Calculated properties

WHf3S4Se4 [Cm], Cm order with 33% unlike pairs | r²SCAN | density: 6.977 g cm⁻³ | mean NN distance: 2.517 Å | lattice parameter along the a axis: 12.78 Å | b-axis lattice constant: 7.180 Å | lattice constant c: 12.73 Å | cell angle beta (conventional cell): 108.5 degrees
Ba2SrWO6 [#12] | PBEsol | ΔE_f: -2.9 eV per atom